DFT results

- gaseous WO(NMe2)⁻, triplet, anion of: (dimethylamido)oxotungsten: ωB97X-D3(BJ) (remark: a ground state's spin is unsure) distance between W and O 1.727 Å, distance between W and N 2.007 Å, angle N-W-O 141 degrees
- gaseous WOCl2, name: dichlorooxotungsten: ωB97X-D3(BJ) (remark: a ground state's spin is unsure) distance between W and O 1.673 Å, centre-to-ligand W–Cl distance 2.274 Å, Cl–W–Cl angle 122 degrees, angle Cl-W-O 119 degrees
- WO3 model cluster WO2(OH)-OWO2OH at the first transition state of its tungsten–oxygen bond cleavage by HCl in aqueous medium, 3 further explicit waters, etchant at 1 mol/L, its parts already together, a path on which the metal first binds the new group; at this point: W-Cl forms: B3LYP-D4/C-PCM W(central)–O(leaving) bond length 1.866 Å, magnitude of the imaginary wavenumber 57 cm⁻¹, W-Cl distance (forming bond) 3.272 Å, angle between the forming bond and the leaving-group bond 75 degrees
- gaseous WO2H2: PBE0-D3(BJ) central-atom-to-ligand W-O distance 1.684 Å, central-atom-to-ligand W-H distance 1.724 Å, IAO charge on the central W 1.58 e, Bader charge of the central W atom 2.50 e